DFT results

Q: What does GGA-PBE give for GaPb2 [I4/mmm, no. 139] (remark: doubtful)?
A: The DOS within ~0.2 eV of EF is 0.424 states/eV per atom and the average Fermi velocity is 12.57 10⁵ m/s.

Q: What does PET-OMat-S (machine-learned potential) give for 3C-SiC [F-43m] (+3% biaxial strain in the (001) plane)?
A: The lowest zone-center optical phonon frequency (negative if imaginary) is 735.0 1/cm.